Relaxed structures from a DFT study of Al at the coincidence interface of Cu(111) with two sheets of 2H-MoS2

They can include metastable forms and reference structures, such as a clean host or a free molecule. Learned potentials proposed many of the starting structures, and made any amorphous part.

A periodic cell (AlCu113Mo24S48), relaxed in r2SCAN+rVV10 with the first 31 atoms held:
186
Lattice="-10.0695 4.3602 0 1.2587 -10.9005 0 0 0 24.2559" pbc="T T T"
Cu -2.632 -4.004 0.628
Cu -3.869 -6.248 0.667
Cu -1.297 -6.196 0.668
Cu -5.198 -4.065 0.668
Cu -0.071 -3.953 0.667
Cu -3.957 -1.812 0.667
Cu -1.402 -1.752 0.668
Cu 1.121 -10.512 0.813
Cu -2.593 -8.385 0.753
Cu -0.075 -8.361 0.813
Cu -6.429 -6.229 0.761
Cu -7.684 -4.04 0.813
Cu -8.876 -1.82 0.761
Cu -6.446 -1.847 0.753
Cu -7.65 0.378 0.776
Cu -5.177 0.36 0.776
Cu -2.661 0.397 0.761
Cu -6.398 2.511 0.776
Cu -8.927 2.58 0.753
S -2.632 -4.004 22.599
S -2.005 -9.454 22.706
S -7.037 -7.277 22.706
S -3.888 -6.867 22.655
S -0.783 -6.52 22.654
S -8.926 -4.731 22.714
S -5.735 -4.347 22.654
S -7.665 -1.823 22.706
S -4.483 -1.485 22.655
S -1.378 -1.145 22.654
S -9.595 0.699 22.655
S -6.408 1.083 22.722
Cu -2.605 -6.902 2.733
Cu -3.882 -4.745 2.692
Cu -1.368 -4.722 2.692
Cu -5.151 -2.584 2.735
Cu -2.644 -2.556 2.694
Cu -0.139 -2.537 2.735
Cu -1.361 -9.087 2.81
Cu -7.678 -6.909 2.811
Cu -5.134 -6.913 2.765
Cu -0.1 -6.899 2.786
Cu -6.401 -4.755 2.786
Cu -7.666 -2.567 2.81
Cu -8.934 -0.362 2.764
Cu -6.411 -0.389 2.784
Cu -3.896 -0.39 2.764
Cu -1.394 -0.371 2.787
Cu -7.676 1.818 2.784
Cu -5.133 1.81 2.784
Cu -8.925 -4.735 2.855
Cu -3.875 -7.635 4.806
Cu -1.371 -7.632 4.826
Cu -5.131 -5.465 4.815
Cu -2.627 -5.455 4.787
Cu -0.127 -5.453 4.812
Cu -6.399 -3.298 4.824
Cu -3.882 -3.301 4.788
Cu -1.385 -3.292 4.788
Cu -7.674 -1.106 4.818
Cu -5.146 -1.129 4.806
Cu -2.638 -1.129 4.816
Cu -0.128 -1.114 4.829
Cu -8.94 1.08 4.803
Cu -6.405 1.073 4.804
Cu -3.885 1.062 4.816
Cu -7.661 3.258 4.821
Cu -0.12 -9.836 4.857
Cu -7.658 -5.471 4.857
Cu -8.928 -3.279 4.856
Cu -7.669 0.345 6.839
Cu -5.144 0.327 6.839
Cu -6.398 2.526 6.841
Cu 1.137 -10.569 6.892
Cu -2.625 -8.381 6.853
Cu -0.119 -8.372 6.887
Cu -6.395 -6.2 6.883
Cu -3.877 -6.193 6.88
Cu -1.377 -6.184 6.886
Cu -7.663 -4.023 6.89
Cu -5.143 -4.022 6.884
Cu -2.633 -4.02 6.897
Cu -0.121 -4.006 6.873
Cu -6.406 -1.852 6.86
Cu -3.893 -1.864 6.882
Cu -1.385 -1.857 6.892
Cu -8.932 -1.824 6.879
Cu -2.639 0.321 6.881
Cu -8.933 2.523 6.863
Cu -1.377 -9.124 8.904
Cu -5.127 -6.95 8.919
Cu -2.616 -6.952 8.932
Cu -7.664 -6.94 8.91
Cu -0.108 -6.912 8.934
Cu -8.929 -4.755 8.913
Cu -6.397 -4.765 8.942
Cu -7.668 -2.567 8.906
Cu -8.922 -0.36 8.914
Cu -6.41 -0.4 8.859
Cu -3.914 -0.422 8.916
Cu -1.394 -0.412 8.939
Cu -7.662 1.791 8.863
Cu -5.142 1.775 8.862
Cu -3.899 -4.756 8.962
Cu -1.354 -4.727 8.96
Cu -5.166 -2.587 8.961
Cu -2.649 -2.576 8.994
Cu -0.115 -2.558 8.957
Cu -6.405 1.049 10.842
Cu -0.118 -9.839 10.915
Cu -7.677 -5.507 10.924
Cu -8.904 -3.308 10.919
Cu -7.663 -1.102 10.894
Cu -3.904 1.033 10.892
Cu -7.648 3.213 10.9
Cu -3.848 -7.743 10.975
Cu -1.314 -7.698 10.982
Cu -5.159 -5.56 11.025
Al -2.597 -5.502 11.003
Cu -0.047 -5.449 11.017
Cu -6.461 -3.336 10.985
Cu -5.222 -1.123 10.968
Cu -2.689 -1.089 11.018
Cu -0.116 -1.074 10.978
Cu -8.881 1.114 10.966
Cu -3.949 -3.32 11.063
Cu -1.358 -3.252 11.061
S -3.688 -8.669 13.273
S -0.567 -8.323 13.265
S -8.721 -6.551 13.255
S -5.548 -6.125 13.307
S -7.436 -3.61 13.261
S -1.19 -2.926 13.348
S -9.397 -1.08 13.3
S -6.178 -0.731 13.263
S -3.038 -0.387 13.292
S -8.116 1.816 13.263
S -2.44 -5.774 13.424
S -4.28 -3.264 13.354
Mo -8.934 -4.711 14.845
Mo -6.412 1.103 14.839
Mo -2.007 -9.435 14.857
Mo -7.04 -7.248 14.855
Mo -3.912 -6.891 14.917
Mo -0.744 -6.537 14.917
Mo -5.782 -4.337 14.901
Mo -7.677 -1.803 14.854
Mo -4.518 -1.443 14.891
Mo -1.368 -1.083 14.89
Mo -9.565 0.733 14.892
Mo -2.638 -3.97 14.964
S -3.691 -8.735 16.425
S -0.531 -8.376 16.427
S -8.706 -6.512 16.414
S -7.487 -3.613 16.417
S -9.331 -1.083 16.447
S -6.217 -0.703 16.412
S -3.05 -0.339 16.434
S -8.075 1.837 16.412
S -5.6 -6.164 16.451
S -2.428 -5.822 16.494
S -4.34 -3.237 16.485
S -1.141 -2.875 16.481
S -3.912 -6.93 19.521
S -0.73 -6.566 19.524
S -5.801 -4.371 19.524
S -2.632 -4.004 19.475
S -4.525 -1.433 19.521
S -1.365 -1.076 19.523
S -9.529 0.71 19.521
S -2.007 -9.441 19.551
S -7.048 -7.285 19.551
S -8.925 -4.731 19.565
S -7.652 -1.828 19.551
S -6.409 1.082 19.558
Mo -2.429 -5.817 21.043
Mo -4.303 -3.273 21.043
Mo -1.163 -2.923 21.043
Mo -3.687 -8.724 21.109
Mo -0.539 -8.363 21.114
Mo -8.715 -6.553 21.114
Mo -5.573 -6.182 21.087
Mo -7.453 -3.638 21.115
Mo -9.344 -1.102 21.087
Mo -6.192 -0.731 21.109
Mo -3.048 -0.368 21.088
Mo -8.088 1.802 21.109

A slab (AlCu113Mo24S48), relaxed in r2SCAN+rVV10 with the first 31 atoms held:
186
Lattice="-10.0695 4.3602 0 1.2587 -10.9005 0 0 0 34.94" pbc="T T F"
S -2.632 -4.004 15.807
S -2.005 -9.453 15.914
S -7.037 -7.276 15.914
S -3.888 -6.866 15.863
S -0.783 -6.52 15.862
S -8.925 -4.73 15.922
S -5.735 -4.347 15.862
S -7.665 -1.822 15.914
S -4.483 -1.485 15.863
S -1.377 -1.145 15.862
S -9.595 0.7 15.863
S -6.408 1.083 15.93
Cu -3.868 -6.247 18.131
Cu -1.297 -6.195 18.132
Cu -5.197 -4.064 18.132
Cu -2.632 -4.004 18.092
Cu -0.071 -3.953 18.131
Cu -3.956 -1.811 18.131
Cu -1.401 -1.752 18.132
Cu -2.593 -8.385 18.217
Cu -6.429 -6.229 18.224
Cu -8.876 -1.819 18.224
Cu -6.445 -1.847 18.217
Cu -7.65 0.378 18.24
Cu -5.176 0.36 18.24
Cu -2.66 0.397 18.224
Cu -6.398 2.511 18.24
Cu -8.927 2.581 18.217
Cu 1.121 -10.511 18.276
Cu -0.075 -8.361 18.276
Cu -7.684 -4.04 18.276
S -3.681 -8.727 6.512
S -0.535 -8.364 6.512
S -8.716 -6.547 6.512
S -5.569 -6.184 6.512
S -2.423 -5.82 6.513
S -7.457 -3.64 6.511
S -4.31 -3.277 6.513
S -1.164 -2.914 6.513
S -9.345 -1.097 6.512
S -6.198 -0.734 6.512
S -3.052 -0.37 6.512
S -8.087 1.81 6.512
Mo -2.003 -9.454 8.069
Mo -7.038 -7.274 8.069
Mo -3.891 -6.911 8.069
Mo -0.744 -6.548 8.069
Mo -8.926 -4.73 8.068
Mo -5.779 -4.367 8.069
Mo -2.632 -4.004 8.07
Mo -7.667 -1.824 8.069
Mo -4.52 -1.46 8.069
Mo -1.373 -1.097 8.069
Mo -9.555 0.72 8.069
Mo -6.408 1.083 8.068
S -3.681 -8.728 9.627
S -0.534 -8.365 9.627
S -8.715 -6.547 9.627
S -5.57 -6.184 9.627
S -2.423 -5.822 9.627
S -7.458 -3.64 9.627
S -4.311 -3.277 9.627
S -1.163 -2.913 9.627
S -9.345 -1.097 9.627
S -6.199 -0.733 9.627
S -3.052 -0.37 9.627
S -8.086 1.81 9.627
S -3.911 -6.928 12.729
S -0.731 -6.565 12.731
S -5.801 -4.371 12.731
S -2.632 -4.004 12.682
S -4.525 -1.434 12.729
S -1.365 -1.077 12.731
S -9.53 0.71 12.729
S -2.006 -9.441 12.759
S -7.048 -7.284 12.759
S -8.925 -4.731 12.773
S -7.653 -1.828 12.759
S -6.408 1.083 12.766
Mo -3.687 -8.723 14.316
Mo -0.539 -8.362 14.322
Mo -8.715 -6.553 14.322
Mo -5.572 -6.181 14.295
Mo -2.429 -5.816 14.251
Mo -7.452 -3.638 14.322
Mo -4.303 -3.274 14.251
Mo -1.164 -2.923 14.251
Mo -9.345 -1.102 14.294
Mo -6.192 -0.732 14.316
Mo -3.047 -0.369 14.295
Mo -8.087 1.802 14.316
Cu -5.134 -6.909 20.23
Cu -2.609 -6.903 20.197
Cu -0.105 -6.898 20.249
Cu -6.402 -4.747 20.249
Cu -3.885 -4.742 20.155
Cu -1.37 -4.721 20.154
Cu -5.154 -2.577 20.198
Cu -2.645 -2.554 20.153
Cu -0.136 -2.535 20.197
Cu -8.937 -0.358 20.231
Cu -3.898 -0.387 20.228
Cu -1.391 -0.37 20.247
Cu -1.364 -9.09 20.274
Cu -7.675 -6.904 20.276
Cu -8.926 -4.731 20.316
Cu -7.67 -2.561 20.275
Cu -6.415 -0.384 20.254
Cu -7.676 1.821 20.254
Cu -5.137 1.81 20.252
Cu -2.632 -5.458 22.242
Cu -3.889 -3.29 22.242
Cu -1.383 -3.285 22.24
Cu -0.121 -9.835 22.315
Cu -3.882 -7.64 22.276
Cu -1.379 -7.64 22.287
Cu -7.659 -5.46 22.317
Cu -5.136 -5.458 22.273
Cu -0.13 -5.452 22.273
Cu -8.935 -3.275 22.317
Cu -6.406 -3.282 22.289
Cu -7.681 -1.097 22.294
Cu -5.154 -1.117 22.277
Cu -2.639 -1.122 22.268
Cu -0.12 -1.108 22.287
Cu -8.938 1.086 22.279
Cu -6.411 1.077 22.288
Cu -3.894 1.064 22.289
Cu -7.658 3.265 22.294
Cu 1.144 -10.559 24.348
Cu -2.638 -8.382 24.338
Cu -0.125 -8.377 24.348
Cu -6.403 -6.19 24.347
Cu -3.89 -6.194 24.329
Cu -1.385 -6.195 24.332
Cu -5.149 -4.011 24.332
Cu -2.637 -4.016 24.318
Cu -0.126 -4.01 24.332
Cu -8.939 -1.827 24.348
Cu -6.418 -1.832 24.342
Cu -3.895 -1.843 24.328
Cu -1.378 -1.842 24.329
Cu -5.157 0.339 24.339
Cu -2.641 0.332 24.34
Cu -7.677 0.351 24.341
Cu -8.928 2.53 24.34
Cu -6.409 2.526 24.341
Cu -7.67 -4.008 24.353
Cu -1.377 -9.116 26.388
Cu -7.669 -6.927 26.391
Cu -5.153 -6.926 26.388
Cu -2.637 -6.934 26.386
Cu -0.124 -6.927 26.388
Cu -8.935 -4.75 26.392
Cu -6.415 -4.743 26.391
Cu -3.896 -4.748 26.376
Cu -1.382 -4.749 26.378
Cu -7.676 -2.565 26.395
Cu -5.155 -2.566 26.383
Cu -2.637 -2.568 26.379
Cu -0.122 -2.565 26.387
Cu -8.935 -0.384 26.389
Cu -6.417 -0.385 26.39
Cu -3.901 -0.392 26.384
Cu -1.379 -0.386 26.384
Cu -7.673 1.795 26.39
Cu -5.154 1.79 26.391
Cu -3.899 -7.654 28.423
Cu -1.385 -7.649 28.437
Cu -7.667 -5.476 28.441
Cu -5.152 -5.474 28.421
Cu -2.641 -5.472 28.417
Cu -0.126 -5.469 28.422
Cu -8.932 -3.288 28.441
Cu -6.414 -3.293 28.424
Cu -3.901 -3.296 28.416
Cu -1.383 -3.297 28.417
Cu -7.679 -1.11 28.427
Cu -5.164 -1.117 28.424
Cu -2.647 -1.122 28.433
Cu -0.119 -1.121 28.438
Cu -8.934 1.067 28.425
Cu -6.419 1.065 28.426
Cu -3.908 1.063 28.438
Cu -7.669 3.244 28.427
Al -0.125 -9.839 28.581

A slab (AlCu113Mo24S48), relaxed in r2SCAN+rVV10 with the first 31 atoms held:
186
Lattice="-10.0695 4.3602 0 1.2587 -10.9005 0 0 0 34.94" pbc="T T F"
S -2.632 -4.004 15.807
S -2.005 -9.453 15.914
S -7.037 -7.276 15.914
S -3.888 -6.866 15.863
S -0.783 -6.52 15.862
S -8.925 -4.73 15.922
S -5.735 -4.347 15.862
S -7.665 -1.822 15.914
S -4.483 -1.485 15.863
S -1.377 -1.145 15.862
S -9.595 0.7 15.863
S -6.408 1.083 15.93
Cu -3.868 -6.247 18.131
Cu -1.297 -6.195 18.132
Cu -5.197 -4.064 18.132
Cu -2.632 -4.004 18.092
Cu -0.071 -3.953 18.131
Cu -3.956 -1.811 18.131
Cu -1.401 -1.752 18.132
Cu -2.593 -8.385 18.217
Cu -6.429 -6.229 18.224
Cu -8.876 -1.819 18.224
Cu -6.445 -1.847 18.217
Cu -7.65 0.378 18.24
Cu -5.176 0.36 18.24
Cu -2.66 0.397 18.224
Cu -6.398 2.511 18.24
Cu -8.927 2.581 18.217
Cu 1.121 -10.511 18.276
Cu -0.075 -8.361 18.276
Cu -7.684 -4.04 18.276
S -3.681 -8.732 6.512
S -0.534 -8.368 6.512
S -8.716 -6.552 6.512
S -5.569 -6.188 6.512
S -2.422 -5.825 6.513
S -7.457 -3.645 6.512
S -4.31 -3.282 6.513
S -1.164 -2.918 6.513
S -9.345 -1.101 6.512
S -6.198 -0.738 6.512
S -3.052 -0.375 6.512
S -8.087 1.805 6.512
Mo -2.003 -9.459 8.069
Mo -7.037 -7.278 8.069
Mo -3.891 -6.915 8.069
Mo -0.744 -6.552 8.069
Mo -8.925 -4.735 8.069
Mo -5.779 -4.372 8.069
Mo -2.632 -4.008 8.07
Mo -7.667 -1.828 8.069
Mo -4.52 -1.465 8.069
Mo -1.373 -1.101 8.069
Mo -9.554 0.715 8.069
Mo -6.408 1.079 8.069
S -3.681 -8.733 9.627
S -0.534 -8.369 9.627
S -8.715 -6.551 9.627
S -5.57 -6.189 9.627
S -2.422 -5.826 9.628
S -7.458 -3.645 9.627
S -4.311 -3.281 9.628
S -1.163 -2.918 9.628
S -9.345 -1.102 9.627
S -6.199 -0.738 9.627
S -3.051 -0.374 9.627
S -8.086 1.806 9.627
S -3.911 -6.929 12.729
S -0.731 -6.565 12.731
S -5.801 -4.371 12.731
S -2.632 -4.005 12.682
S -4.525 -1.435 12.729
S -1.365 -1.077 12.731
S -9.53 0.71 12.729
S -2.006 -9.441 12.759
S -7.047 -7.285 12.76
S -8.925 -4.731 12.772
S -7.653 -1.828 12.759
S -6.408 1.083 12.766
Mo -3.686 -8.724 14.316
Mo -0.538 -8.362 14.322
Mo -8.716 -6.553 14.322
Mo -5.572 -6.182 14.295
Mo -2.429 -5.817 14.251
Mo -7.453 -3.638 14.322
Mo -4.303 -3.274 14.251
Mo -1.163 -2.923 14.251
Mo -9.345 -1.102 14.295
Mo -6.191 -0.731 14.316
Mo -3.047 -0.369 14.295
Mo -8.088 1.802 14.316
Cu -5.132 -6.909 20.229
Cu -2.608 -6.903 20.197
Cu -6.402 -4.747 20.249
Cu -3.884 -4.741 20.151
Cu -1.37 -4.72 20.152
Cu -5.155 -2.578 20.197
Cu -2.645 -2.553 20.153
Cu -0.135 -2.533 20.197
Cu -8.937 -0.357 20.23
Cu -3.898 -0.388 20.23
Cu -1.364 -9.09 20.277
Cu -7.674 -6.903 20.277
Cu -0.106 -6.898 20.25
Cu -8.927 -4.731 20.32
Cu -7.672 -2.561 20.275
Cu -6.415 -0.385 20.253
Cu -1.391 -0.369 20.25
Cu -7.675 1.822 20.253
Cu -5.135 1.808 20.252
Cu -2.632 -5.455 22.238
Cu -3.889 -3.29 22.238
Cu -1.381 -3.28 22.236
Cu -0.121 -9.833 22.322
Cu -3.879 -7.643 22.273
Cu -1.38 -7.638 22.291
Cu -7.658 -5.457 22.321
Cu -5.134 -5.457 22.27
Cu -0.132 -5.447 22.272
Cu -8.939 -3.271 22.32
Cu -6.411 -3.281 22.288
Cu -7.684 -1.094 22.293
Cu -5.156 -1.118 22.277
Cu -2.638 -1.122 22.273
Cu -0.117 -1.104 22.29
Cu -8.936 1.09 22.277
Cu -6.409 1.075 22.287
Cu -3.893 1.06 22.293
Cu -7.654 3.266 22.293
Cu -2.636 -8.389 24.341
Cu -6.404 -6.191 24.349
Cu -3.888 -6.202 24.322
Cu -1.382 -6.193 24.333
Cu -5.158 -4.006 24.326
Cu -2.63 -4.009 24.311
Cu -0.122 -4.003 24.329
Cu -6.425 -1.829 24.34
Cu -3.897 -1.837 24.329
Cu -1.372 -1.835 24.332
Cu -5.159 0.336 24.342
Cu -7.677 0.353 24.341
Cu -8.922 2.533 24.343
Cu -6.405 2.521 24.339
Cu 1.145 -10.555 24.359
Cu -0.127 -8.376 24.359
Cu -7.679 -4.005 24.356
Cu -8.943 -1.821 24.35
Cu -2.639 0.332 24.351
Cu -1.38 -9.115 26.399
Cu -7.673 -6.927 26.4
Cu -5.157 -6.94 26.393
Cu -2.629 -6.942 26.39
Cu -0.12 -6.927 26.397
Cu -8.936 -4.745 26.403
Cu -6.427 -4.745 26.396
Al -3.895 -4.746 26.4
Cu -1.365 -4.744 26.383
Cu -7.679 -2.56 26.397
Cu -5.166 -2.553 26.389
Cu -2.632 -2.553 26.383
Cu -0.117 -2.562 26.387
Cu -8.93 -0.382 26.391
Cu -6.419 -0.38 26.393
Cu -3.9 -0.386 26.394
Cu -1.377 -0.386 26.396
Cu -7.674 1.794 26.392
Cu -5.156 1.788 26.393
Cu -0.123 -9.836 28.438
Cu -3.897 -7.652 28.436
Cu -1.376 -7.657 28.436
Cu -7.679 -5.478 28.439
Cu -0.118 -5.475 28.432
Cu -8.93 -3.294 28.438
Cu -6.415 -3.293 28.437
Cu -1.384 -3.294 28.427
Cu -7.673 -1.11 28.433
Cu -5.16 -1.106 28.434
Cu -2.643 -1.109 28.432
Cu -0.127 -1.117 28.434
Cu -8.937 1.066 28.43
Cu -6.418 1.071 28.432
Cu -3.901 1.069 28.435
Cu -7.68 3.244 28.435
Cu -5.161 -5.476 28.46
Cu -2.633 -5.476 28.456
Cu -3.899 -3.286 28.456

A slab (AlCu114Mo24S48), relaxed in r2SCAN+rVV10 with the first 31 atoms held:
187
Lattice="-10.0695 4.3602 0 1.2587 -10.9005 0 0 0 34.94" pbc="T T F"
S -2.632 -4.004 15.807
S -2.005 -9.453 15.914
S -7.037 -7.276 15.914
S -3.888 -6.866 15.863
S -0.783 -6.52 15.862
S -8.925 -4.73 15.922
S -5.735 -4.347 15.862
S -7.665 -1.822 15.914
S -4.483 -1.485 15.863
S -1.377 -1.145 15.862
S -9.595 0.7 15.863
S -6.408 1.083 15.93
Cu -3.868 -6.247 18.131
Cu -1.297 -6.195 18.132
Cu -5.197 -4.064 18.132
Cu -2.632 -4.004 18.092
Cu -0.071 -3.953 18.131
Cu -3.956 -1.811 18.131
Cu -1.401 -1.752 18.132
Cu -2.593 -8.385 18.217
Cu -6.429 -6.229 18.224
Cu -8.876 -1.819 18.224
Cu -6.445 -1.847 18.217
Cu -7.65 0.378 18.24
Cu -5.176 0.36 18.24
Cu -2.66 0.397 18.224
Cu -6.398 2.511 18.24
Cu -8.927 2.581 18.217
Cu 1.121 -10.511 18.276
Cu -0.075 -8.361 18.276
Cu -7.684 -4.04 18.276
Al -7.666 -1.832 4.758
S -3.683 -8.728 6.523
S -0.553 -8.386 6.514
S -8.722 -6.558 6.523
S -5.56 -6.193 6.523
S -2.426 -5.834 6.524
S -7.452 -3.68 6.501
S -4.287 -3.295 6.515
S -1.161 -2.915 6.524
S -9.374 -1.092 6.502
S -6.172 -0.723 6.501
S -3.045 -0.383 6.523
S -8.088 1.826 6.514
Mo -2.012 -9.469 8.08
Mo -7.038 -7.27 8.081
Mo -3.89 -6.919 8.084
Mo -0.75 -6.574 8.078
Mo -8.944 -4.74 8.077
Mo -5.759 -4.372 8.078
Mo -2.62 -4.017 8.082
Mo -7.666 -1.832 8.055
Mo -4.508 -1.484 8.078
Mo -1.372 -1.105 8.084
Mo -9.545 0.729 8.078
Mo -6.419 1.09 8.077
S -3.688 -8.738 9.643
S -0.54 -8.378 9.643
S -8.718 -6.547 9.643
S -5.566 -6.184 9.644
S -2.415 -5.836 9.644
S -7.458 -3.64 9.622
S -4.303 -3.288 9.643
S -1.153 -2.921 9.644
S -9.336 -1.109 9.622
S -6.205 -0.746 9.621
S -3.055 -0.385 9.644
S -8.086 1.81 9.642
S -3.911 -6.928 12.727
S -0.73 -6.565 12.729
S -5.8 -4.371 12.729
S -2.632 -4.005 12.68
S -4.525 -1.435 12.727
S -1.365 -1.077 12.729
S -9.53 0.71 12.727
S -2.006 -9.441 12.758
S -7.047 -7.284 12.758
S -8.925 -4.731 12.771
S -7.653 -1.828 12.758
S -6.408 1.082 12.764
Mo -2.429 -5.817 14.25
Mo -4.303 -3.274 14.249
Mo -1.164 -2.923 14.25
Mo -3.687 -8.723 14.314
Mo -0.538 -8.362 14.32
Mo -8.716 -6.553 14.32
Mo -5.572 -6.181 14.293
Mo -7.452 -3.638 14.32
Mo -9.346 -1.102 14.293
Mo -6.191 -0.731 14.314
Mo -3.047 -0.369 14.293
Mo -8.087 1.802 14.314
Cu -5.134 -6.909 20.229
Cu -2.609 -6.903 20.197
Cu -0.106 -6.898 20.249
Cu -6.402 -4.747 20.249
Cu -3.885 -4.742 20.153
Cu -1.371 -4.721 20.153
Cu -5.155 -2.578 20.197
Cu -2.646 -2.553 20.153
Cu -0.137 -2.534 20.197
Cu -8.937 -0.358 20.229
Cu -3.898 -0.387 20.229
Cu -1.392 -0.369 20.249
Cu -1.365 -9.089 20.275
Cu -7.675 -6.903 20.276
Cu -8.927 -4.731 20.317
Cu -7.671 -2.561 20.276
Cu -6.416 -0.384 20.253
Cu -7.677 1.822 20.253
Cu -5.137 1.81 20.252
Cu -2.632 -5.456 22.24
Cu -3.89 -3.289 22.24
Cu -1.384 -3.283 22.239
Cu -0.122 -9.834 22.318
Cu -3.881 -7.639 22.276
Cu -1.379 -7.639 22.289
Cu -7.659 -5.46 22.319
Cu -5.136 -5.458 22.271
Cu -0.13 -5.45 22.271
Cu -8.937 -3.274 22.319
Cu -6.407 -3.282 22.29
Cu -7.682 -1.095 22.292
Cu -5.156 -1.116 22.276
Cu -2.64 -1.12 22.27
Cu -0.12 -1.106 22.289
Cu -8.938 1.087 22.276
Cu -6.411 1.078 22.286
Cu -3.894 1.064 22.292
Cu -7.658 3.265 22.292
Cu -2.636 -8.383 24.338
Cu -6.401 -6.192 24.346
Cu -3.888 -6.194 24.327
Cu -1.383 -6.193 24.33
Cu -5.15 -4.013 24.33
Cu -2.637 -4.016 24.315
Cu -0.125 -4.01 24.327
Cu -8.94 -1.826 24.346
Cu -6.419 -1.833 24.339
Cu -3.898 -1.844 24.326
Cu -1.378 -1.842 24.329
Cu -5.158 0.337 24.337
Cu -2.64 0.331 24.345
Cu -7.676 0.35 24.338
Cu -8.925 2.528 24.339
Cu -6.406 2.525 24.338
Cu 1.144 -10.56 24.354
Cu -0.124 -8.379 24.354
Cu -7.672 -4.01 24.354
Cu -1.381 -9.112 26.39
Cu -7.668 -6.925 26.391
Cu -5.15 -6.927 26.385
Cu -2.637 -6.93 26.381
Cu -0.125 -6.925 26.387
Cu -8.932 -4.746 26.395
Cu -6.412 -4.744 26.388
Cu -3.896 -4.746 26.375
Cu -1.381 -4.744 26.375
Cu -7.678 -2.562 26.391
Cu -5.16 -2.566 26.381
Cu -2.64 -2.568 26.375
Cu -0.12 -2.563 26.381
Cu -8.935 -0.38 26.386
Cu -6.419 -0.385 26.387
Cu -3.901 -0.392 26.385
Cu -1.379 -0.389 26.387
Cu -7.671 1.797 26.387
Cu -5.155 1.79 26.387
Cu -0.124 -9.835 28.428
Cu -3.898 -7.654 28.423
Cu -1.384 -7.654 28.424
Cu -7.674 -5.472 28.428
Cu -5.155 -5.472 28.421
Cu -2.641 -5.472 28.415
Cu -0.127 -5.47 28.42
Cu -8.937 -3.291 28.428
Cu -6.418 -3.291 28.425
Cu -3.9 -3.293 28.416
Cu -1.383 -3.292 28.416
Cu -7.679 -1.11 28.426
Cu -5.161 -1.114 28.424
Cu -2.643 -1.115 28.421
Cu -0.123 -1.112 28.424
Cu -8.935 1.071 28.424
Cu -6.418 1.068 28.425
Cu -3.901 1.064 28.425
Cu -7.672 3.249 28.426
